First-principles data

A rhodium-on-hafnium substitution (Rh_Hf) in m-hafnia (spin magnetic moments of 0 and 1 μB in charge states -3 and -4, respectively, metastable in charge state -3) was studied in DD-r2SCAN (remark: a lower electronic state was found; one charge is never the lowest (negative U); such barriers missed their lab check, and real ones can be far lower), where its ΔE_b for electron capture, q = -3 (classical, from potential energy curves along the configuration coordinate) equals 0.00 eV and its electron capture barrier from Marcus theory (initial charge state -3) equals 0.00 eV.